First-principles data

| Crystal | Space group | System | Functional | Remark | Heat of formation [eV atom⁻¹] |
|---|---|---|---|---|---|
| BaPtGaSnGe | No. 39 | 1 + 1 superlattice | DFT-PBEsol | - | -0.71 |
| SrZnIn2Pb | I4mm | - | PET-OMat-S (machine-learned potential) | - | -0.26 |
| HfFeZn$_2$Ag$_2$ | No. 44 | 1 + 1 superlattice | DFT-HSE06 | - | 0.08 |
| TiSnS$_4$ | No. 74 | 1 + 1 superlattice | DFT (LDA) | doubtful: it includes the strain energy of another functional's geometry | -0.89 |